First-principles data

Formula	Space group	Method	Formation energy referenced to the Pm phases of Hf2SSe2Te and Ti2SSe2Te [meV/atom]
HfTi3S2Se4Te2	Cm	r²SCAN+D3(BJ)	17.58